First-principles data

O₆Sr₂UY (space group P2₁/c, no. 14) by r2SCAN+U shifted to the HSE06 gap -> RI (long-wavelength limit) 1.93, high-frequency dielectric constant 3.74, RI at 589 nm 1.97, optical birefringence (λ → ∞) 0.016, birefringence at 589 nm 0.017, Abbe number (νd) 39
CoPd3Cu (space group C2/m) by DFT (r2SCAN) -> E_f -0.03 eV per atom
HfPt₂Sc₂ (space group P4/mbm, no. 127) by DFT (r2SCAN) -> plasma frequency 2.91 eV, RMS Fermi velocity 2.71 ×10⁵ m/s, ρλ 16.7 ×10⁻¹⁶ Ω m², minimum plasma frequency 2.72 eV, plasma frequency along the direction where it is highest 3.24 eV, best-axis ρλ 13.5 ×10⁻¹⁶ Ω m²
RbLiCmO3 (space group Cmcm) by DFT (r2SCAN) -> volume per atom 16.1 Å³ per atom
AlBaMg₃ (space group P2₁/m, no. 11) by DFT (r2SCAN) -> electronic density of states at the Fermi level N(EF) 0.54 per eV per atom
SrIrPdGaSn (space group P4/nmm) by DFT (r2SCAN) -> plasma frequency 4.20 eV, RMS Fermi velocity 5.13 ×10⁵ m/s, ρλ 15.0 ×10⁻¹⁶ Ω m², minimum plasma frequency 3.45 eV, plasma frequency along the direction where it is highest 4.53 eV, best-axis ρλ 12.8 ×10⁻¹⁶ Ω m²
B₂FeTa (space group Pnma, no. 62) by DFT (r2SCAN) -> electronic density of states at the Fermi level N(EF) 0.18 per eV per atom
PuSi2 (space group P6/mmm) by DFT (r2SCAN) -> ε1 at 633 nm -0.98, absorptive part ε2 of the complex permittivity for 633 nm light 31